First-principles data

O$_8$PbRe$_2$ in P31m, No. 157 | r²SCAN | static dielectric constant 13.3
Al$_5$C$_3$N in P6$_3$/mmc, No. 194 | r²SCAN | static dielectric constant 17.4
Sr3Al2N4 in C2/c | r²SCAN | static dielectric constant 17.3
Al$_3$CuP$_2$Se$_2$ in P$\bar{4}$m2, No. 115 | r²SCAN | static dielectric constant 9.2
Bi2SnSe4 in R-3m | r2SCAN and r2SCAN+rVV10 | static dielectric constant 103.0
Se$_2$Sr in I4/mcm, No. 140 | r2SCAN and r2SCAN+rVV10 | static dielectric constant 10.1
W2MoTe2Se4 in P-6m2 | r2SCAN and r2SCAN+rVV10 | static dielectric constant 13.2
AgBaO$_3$Y in P2$_1$/m, No. 11 | r²SCAN | static dielectric constant 13.2
FeGeO3 clinopyroxene in C2/c | r2SCAN+U and HSE06 | static dielectric constant 8.8
O$_6$PtTeZn in P$\bar{3}$1c, No. 163 | r²SCAN | static dielectric constant 12.2
BiBrCdS$_2$ in C2/m, No. 12 | r²SCAN | static dielectric constant 31.5
AsNiSc in F$\bar{4}$3m, No. 216 | r²SCAN | static dielectric constant 19.6